SiH2N(CH3)2* dissociation to N(CH3)2* + SiH2* on NiSi2(111)-Si / optB88-vdW//rev-vdW-DF2 (remark: not checked against measurements) / ΔE of reaction with adsorbates at infinite separation: 0.05 eV
clean tungsten (110) surface, reaction MoO2Cl2 → MoO2Cl* + Cl* at a full inhibitor layer of trimethoxy(propyl)silane (bound by Si(nPr)(OMe)3 → SiC5H13O2* + CH2O* + ½ H2; 2.0 per nm²), less one molecule per cell,, 1.48 nm² cell / rev-vdW-DF2//r2SCAN+rVV10 (remark: not checked against measurements; the reference layer relaxed to a lower form) / E(adsorbed products) − E(separated reactants): -4.79 eV
clean molybdenum (110) surface, reaction Ru(tmm)(CO)3 → C7H5O3Ru* + H* (by C-H scission; Ru(tmm)(CO)3 = tricarbonyl(trimethylenemethane)ruthenium) at a full inhibitor layer of 3-hexyne (bound by hexyne → C6H9* + ½ H2; 3.3 per nm²), less one molecule per cell,, 1.54 nm² cell / r2SCAN+rVV10 (remark: not checked against measurements) / E(adsorbed products) − E(separated reactants): -1.50 eV
borophosphosilicate glass with a 3:2:14 molar ratio of boron to phosphorus to silicon (model composition Si28B6P4O75), reaction B-O + H2O → B-OH + H-O of one molecule with one B-O bond, at one 1.36 Å bond picked for a low transition state, with the attacked B bonded to 3 O, and the leaving O to 1 B and 1 Si at an angle of 160° to the bond / r2SCAN+rVV10 (remark: this method missed its lab check on reaction energies; the glass is a bond-switching model) / ΔrE relative to the infinitely separated molecule and glass, negative if exoergic: -0.75 eV
loss of one H atom from adsorbed CH3C(O)O to the Rh(211) surface, leaving CH2C(O)O* and H* / r2SCAN+rVV10//rev-vdW-DF2 (remark: not checked against measurements; the slab's lower magnetic state isn't used) / ΔE of reaction with adsorbates at infinite separation: 0.16 eV
otherwise Cl-saturated Ge(001)(2×1), reaction Si3H8(g) → Si2H5* + SiH3* (dissociative adsorption) at the two atoms of one dimer (bare Ge and bare Ge), 2.56 nm² cell / HSE06-D3(BJ)//r2SCAN+rVV10 (remark: not checked against measurements; one fragment hasn't reached its own site; other bonds change too) / overall reaction energy, from the separated reactants to the product: -0.97 eV
dissociation of adsorbed RuCl2(CO)3 into adsorbed RuCl2(CO)2 and adsorbed CO on the Ru/Si-terminated (110) surface of CsCl-type RuSi / rev-vdW-DF2 (remark: this method puts whole depositions too far uphill) / ΔE of reaction with adsorbates at infinite separation: -0.83 eV
loss of one H atom from adsorbed (CH3)3CNH2 to the surface, forming (CH3)3CNH* and H*, on Al-terminated Al3Ta(110) / RPBE//rev-vdW-DF2 (remark: not checked against measurements) / ΔE of reaction with adsorbates at infinite separation: 0.04 eV
Ru(0001) bearing 8.9 terrace F per nm², etch step *RuF3 + *F → RuF4(g) (the Ru is an adatom, and takes F from the terrace), 1.01 nm² cell / rev-vdW-DF2//r2SCAN+rVV10 (remark: not checked against measurements; the open-shell product is less sure) / overall reaction energy to the desorbed products: 2.76 eV
amorphous Si3N4 film surface with NH2 and NH site densities of 4.3 and 4.3 nm⁻², respectively, reaction [C6H5S]* + Ru(tmm)(CO)3 → [C6H5S]Ru(tmm)(CO)2* + CO (Ru(tmm)(CO)3 = tricarbonyl(trimethylenemethane)ruthenium) at a full inhibitor layer of benzenethiol (bound by PhSH + NH2* → C6H5S* + NH3; 3.4 per nm²), 1.16 nm² cell / ωB97M-V//r2SCAN+rVV10 (remark: not checked against measurements; its edge-sharing tetrahedra may be unusually reactive; one patch of a glass that a learned potential made; the slab has a lower form) / E(adsorbed products) − E(separated reactants): 1.67 eV / reaction energy from the separated reactants to the separated products: 1.82 eV
the reaction CH3NC* → CH3N* + C* on Al-terminated γ-TiAl(110) / r2SCAN+rVV10//rev-vdW-DF2 (remark: not checked against measurements; the slab's lower magnetic state isn't used) / ΔE of reaction with adsorbates at infinite separation: -0.83 eV
the reaction N(CH3)3* → CH3N(CH2)CH3* + H* on Cu(111) / r2SCAN+rVV10//rev-vdW-DF2 (remark: not checked against measurements) / ΔE of reaction with adsorbates at infinite separation: 0.75 eV
Ir(111) bearing 1.0 terrace O per nm², etch step *Ir + *O → IrO(g) (the Ir is an adatom, and takes O from the terrace), 1.02 nm² cell / r2SCAN+rVV10 (remark: not checked against measurements) / E_rxn to the adsorbed product state: -0.05 eV / reaction energy to the adsorbed product in its most stable configuration found: -1.18 eV
a-SiO2 (4.1 OH/nm²), reaction pyrrole → NC4H4* + H* (by N-H scission, opening one of the surface's Si-O bonds), 1.45 nm² cell / r2SCAN+rVV10 (remark: not checked against measurements; one patch of a glass that a learned potential made; the slab has a lower form) / E(adsorbed products) − E(separated reactants): -0.05 eV
the reaction SiClF2* → SiF2* + Cl* on Si-terminated hexagonal MoSi2(10-11) / RPBE//rev-vdW-DF2 (remark: not checked against measurements) / ΔE of reaction with adsorbates at infinite separation: -0.43 eV
reaction Al(CH3CH(CH2)CH3)2(CH2CHCH2)* → Al(CH3CH(CH2)CH3)2* + CH2CHCH2* on Al/Co-terminated CoAl(110) / RPBE//rev-vdW-DF2 (remark: this method puts whole depositions too far uphill; a bond is so stretched that an adsorbate may be little more than its pieces; the program warned about an electronic state) / ΔE of reaction with adsorbates at infinite separation: -0.18 eV
otherwise uncovered (2×1) Si(001) with SB steps in the rebonded configuration, reaction Cl* + H* → HCl(g) (recombinative desorption) at two neighbouring rebonded atoms at a step's foot (Si-Cl and Ge-H), 4.73 nm² cell / rev-vdW-DF2//r2SCAN+rVV10 (remark: not checked against measurements; a structure isn't fully relaxed; the steps were kept buckled, though a level form with spins is lower in some methods) / reaction energy ΔEr to the isolated products: 2.27 eV
Si44N62H26 model of a-SiN:H with 20% hydrogen content, reaction Si-H + H2 → Si-H + H2 of one molecule with one Si-H bond, lowest found in a search over such bonds / rev-vdW-DF2 on r2SCAN+rVV10 geometries (remark: the same calculation in r2SCAN+rVV10 missed its lab check on reaction energies; the glass is a bond-switching model; an exchange, so it measures only a rearrangement of the glass) / ΔE_rxn (vs. free molecule + empty glass, by-product removed to the gas phase, negative = favourable): 0.00 eV
organosilica glass (SiCOH) with Si:CH3 = 3:2 (model composition Si27C18O45H54), reaction Si-CH3 + CH3OH → Si-OCH3 + CH4 of one molecule with one Si-CH3 bond, at one 1.84 Å bond picked for a low transition state and for a low product, with the attacked Si bonded to 3 O and 1 C, and the leaving C to 3 H and 1 Si at angles of 109°, 112° and 112° to the bond / PBE0-D3(BJ) on r2SCAN+rVV10 geometries (remark: the same calculation in r2SCAN+rVV10 missed its lab check on reaction energies; the glass is a bond-switching model) / ΔE_rxn (vs. free molecule + empty glass, by-product removed to the gas phase, negative = favourable): -1.31 eV
*SiH2OH → *SiH2 + *OH on the Si-terminated (112) facet of tetragonal-phase WSi2 / RPBE//rev-vdW-DF2 (remark: not checked against measurements) / ΔE of reaction with adsorbates at infinite separation: -0.52 eV
the reaction Al(CH3CH(CH2)CH3)(Me-amd)* → Al(CH3CH(CH2)CH3)* + Me-amd* on Al-terminated RuAl(100), Me-amd: N,N'-dimethylacetamidinate / RPBE//rev-vdW-DF2 (remark: this method puts whole depositions too far uphill) / ΔE of reaction with adsorbates at infinite separation: 0.09 eV
clean TiN(100) surface, reaction RuO4 → RuO3* + O* at a full inhibitor layer of pivalic acid (bound by tBuCOOH → C5H9O2* + ½ H2; 3.9 per nm²), 1.78 nm² cell / optB88-vdW//r2SCAN+rVV10 (remark: not checked against measurements; the reference layer relaxed to a lower form) / E(adsorbed products) − E(separated reactants): -2.85 eV
bare cubic TaN(100), distorted, etch step CCl4(g) → CCl3 (on 2 Ta) + Cl (on 1 Ta), where the CCl3 is held only through its Cl, with no bond from its C to the surface (CCl4 breaking its C-Cl bond), 1.54 nm² cell / r2SCAN+rVV10 (remark: not checked against measurements; a far lower form of the product probably exists; its electronic state is in doubt; the ideal slab's distortion is peculiar to this cell) / reaction energy ΔEr from the isolated reactants to the product: -3.86 eV
Si(111), with one H on each top Si atom, etch step (*Si)GeI3 + I2(g) → *SiI + GeI4(g) (I2 breaking the last Ge-Si back bond), 1.15 nm² cell / ωB97M-V//r2SCAN+rVV10 (remark: not checked against measurements) / reaction energy from the separated reactants to the separated products: -1.08 eV